Simulation summary

Q: What does rev-vdW-DF2 give for Rh(acac)(CO)2 on Rh(211) at a precoverage of 7.9 O per nm² (1.78 nm² cell, acac: acetylacetonate) (remark: the surface itself rearranges)?
A: The shortest bond between an Rh atom of the adsorbate and an Rh atom of the surface is 2.90 Å, the shortest C–Rh bond length between adsorbate and surface is 2.28 Å, the d_max(C-C) within the adsorbate is 1.50 Å, the longest intra-adsorbate Rh-O bond length is 2.06 Å, the longest intra-adsorbate C-O bond length is 1.27 Å and the rhodium–carbon bond length in the adsorbate is 1.86 Å.